{"formula": "Ag3Cr2F12", "sg": "P-3", "xc": "r2SCAN+U", "magnetic moment per atom [μB per atom]": 0.5}
{"formula": "SrTiTeO6", "sg": "P312", "xc": "r2SCANh", "calculated band gap Eg [eV]": 4.1}